| crystal | symmetry | theory | remark | volume [Å³ per atom] |
|---|---|---|---|---|
| hexagonal LiCdC$_{12}$ | P6/mmm | PBE | doubtful: it relaxed to a cell whose proportions differ from the given one's by over 8% | 14 |
| Zn2PH | P-6m2 | PET-MAD-S 1.6 (machine-learned potential) | - | 16 |
| LaScAl2O6 | I-42m | PBEsol | - | 10 |
| hexagonal GdPd$_{9}$P$_{5}$ | P6$_{3}$/mmc | PBE+U | - | 17 |